DFT results

- Os6YLuB4 in P6/mmm, #191: r²SCAN energy of formation -0.37 eV per atom
- Sb2AsTe2 in C2/m, #12: r²SCAN+rVV10 energy of formation -0.05 eV per atom
- TbCl2F in C2/c, #15: r²SCAN energy of formation -3.26 eV per atom
- GaGe2As in Pmm2, #25: r²SCAN energy of formation -0.21 eV per atom
- Mn3LiNaS4 in P-42m, #111: r²SCAN energy of formation -1.22 eV per atom
- Tl3ReO5 in P63mc: r²SCAN energy of formation -1.25 eV per atom
- CrRb2I2Cl2 in Cmce, #64: r²SCAN+rVV10 energy of formation -1.64 eV per atom
- Pb3Gd5 in P63/mcm, #193: r²SCAN energy of formation -0.70 eV per atom
- LaNaSe2 in I41/amd, #141: r²SCAN energy of formation -2.02 eV per atom
- AcAuSn in P63mc: r²SCAN energy of formation -0.94 eV per atom
- Fe2Be in I4/mcm: r²SCAN energy of formation -0.06 eV per atom
- Pt4Ni3Co in P4/mmm, #123: r²SCAN energy of formation -0.13 eV per atom
- Tl3La2Br15 in R32: r²SCAN energy of formation -1.23 eV per atom
- NiTa3 in I-4, #82: GGA-PBE energy of formation -0.10 eV per atom
- TiRbO2F in Pmm2, #25: r²SCAN energy of formation -3.07 eV per atom
- NiTiB in Pnma, #62: r²SCAN energy of formation -0.67 eV per atom
- Ba2InS3Br in Ama2: r²SCAN+rVV10 energy of formation -1.78 eV per atom
- Co4Mg2YLa in Pmm2, #25: r²SCAN energy of formation -0.06 eV per atom
- Mn2NiGeO6 in R3, #146: r²SCAN+U energy of formation -1.74 eV per atom
- SnCaK2Te4 in I-42m, #121: r²SCAN+rVV10 energy of formation -1.08 eV per atom
- Cr2V2O7 in P-1: r²SCAN+U energy of formation -2.41 eV per atom
- ZnCl2 in Pa-3: r²SCAN energy of formation -1.19 eV per atom [experiment: ZnCl2 (phase not stated): formation enthalpy -1.439 eV/atom (298 K)]
- LiNaSi2O5 in C2221, #20: r²SCAN energy of formation -2.73 eV per atom
- Rb2ICl2 in Cmmm, #65: GGA-PBE energy of formation -1.57 eV per atom